Crystal	Space group	Theory	Result
GaSn3 intermetallic	Cmcm	DFT-r2SCAN	states at the Fermi level per eV per atom of its element (Ga 4s) 0.079; states at the Fermi level per eV per atom of its element (Ga 4p) 0.25; states at the Fermi level per eV per atom of its element (Sn 5s) 0.073; states at the Fermi level per eV per atom of its element (Sn 5p) 0.35
VMnIrAl intermetallic	F-43m	DFT-r2SCAN	states at the Fermi level per eV per atom of its element (V 3d) 0.18; states at the Fermi level per eV per atom of its element (Mn 3d) 0.17; states at the Fermi level per eV per atom of its element (Ir 5d) 0.053; states at the Fermi level per eV per atom of its element (Al 3p) 0.010
LaIrO5 (lanthanum iridium oxide)	P-1	DFT-r2SCAN	states at the Fermi level per eV per atom of its element (La 5d) 0.035; states at the Fermi level per eV per atom of its element (La 4f) 0.008; states at the Fermi level per eV per atom of its element (Ir 5d) 0.39; states at the Fermi level per eV per atom of its element (O 2p) 0.12
La5Mg4Zn intermetallic	P4/mmm	DFT-r2SCAN	states at the Fermi level per eV per atom of its element (La 5d) 1.29; states at the Fermi level per eV per atom of its element (La 4f) 0.11; states at the Fermi level per eV per atom of its element (Zn 3d) 0.014